Computed values

Compound & Symmetry & Case & Method & Remark & Result \\
\hline
cubic Pt & Fm-3m, #225 & Fe_Pt at the (111) CTB & PBEsol on r²SCAN geometries & not checked against measurements & segregation energy (on the site nearest the fault plane, negative if bound) 0.011 eV; segregation energy (on the lowest site near the fault, negative if bound) -0.020 eV \\
hydroxylated monoclinic HfO$_2$(-111) with terminal and bridging OH densities of 2.3 and 2.3 nm⁻² respectively & - & band of the bend of OH bonded to two Hf (the 2nd highest in wavenumber of 6 such; one mode per cell) at the reacting site after the step O-H* + TaCl5 → O-TaCl4* + HCl, 1.3 nm² cell & rev-vdW-DF2 & not checked against measurements; the product may have lower forms & infrared intensity (per cell, field normal to the surface) 2.6 km/mol \\